Calculated properties

[rev-vdW-DF2//r2SCAN+rVV10] surface-fluorinated monoclinic HfO2(-111) (F coverage: 18.3 atoms/nm²), ligand transfer F* + Al(CH3)3 → CH3* + AlF(CH3)2, which hands CH3 to a top Hf atom (originally bonded to 5 F and 3 O; already with 1 CH3 in place of as many F), 1.31 nm² surface cell (remark: r2SCAN+rVV10 missed its lab check on barriers; a higher saddle may lie on the way; a surface atom is also pulled from its site; the product has a lower form; the starting surface has a lower form; the surface is metastable, as it has a lower form): overall activation energy with desorption included, taken as the largest climb from any state to a later one = 2.15 eV
[ωB97M-V//r2SCAN+rVV10] a-SiO2 with 4.1 OH/nm², reaction O-H* + O-Ni(acac)* → (O)2Ni* + Hacac (later ligand exchange; following O-H* + Ni(acac)2 → O-Ni(acac)* + Hacac; the grafted Ni is bonded to one O, one OH and one Si of the surface), 1.45 nm² surface cell (remark: r2SCAN+rVV10 missed its lab check on barriers; a second program differs on some of this step's energies; a spin crossing wasn't calculated; a structure isn't fully relaxed; its electronic state is in doubt; one patch of a glass that a learned potential made; the path ends above the lowest product, and the step's own rise may be far lower): overall reaction barrier, maximum energy rise from any state to a subsequent state, including product desorption = 2.77 eV
[r2SCAN+rVV10] hydroxylated Al2O3(0001) of the α phase, with 15.3 bridging OH groups per nm², reaction O-H* + O-Al(NMe2)2* → (O)2Al(NMe2)* + HNMe2 (later ligand exchange; following O-H* + Al(NMe2)3 → O-Al(NMe2)2* + HNMe2; the grafted Al is bonded to one O and one OH of the surface), 1.37 nm² supercell (remark: this method missed its lab check on barriers; the path ends above the lowest product, and the step's own rise may be far lower): effective barrier with desorption included (largest climb from any state to a later one along the reaction path) = 0.82 eV